| compound | theory | remark | log10(k_des/s⁻¹) at 200 °C | log10(k_des/s⁻¹) at 300 °C | log10(k_des/s⁻¹) at 400 °C |
|---|---|---|---|---|---|
| PF3 on Mo(110) | detailed balance with unit sticking on rev-vdW-DF2 | this method missed its lab check on binding energies | 0.8 | 3.5 | 5.3 |
| SiBr2Cl2(ads) on the mixed Mo–Si termination of tetragonal MoSi2(110) | detailed balance with unit sticking on RPBE//rev-vdW-DF2 | the same calculation in rev-vdW-DF2 missed its lab check on binding energies | 9.4 | 10.7 | 11.5 |
| C6H6 on Ru(0001) | detailed balance with unit sticking on r2SCAN+rVV10//rev-vdW-DF2 | the same calculation in rev-vdW-DF2 missed its lab check on binding energies | -13.7 | -8.5 | -4.8 |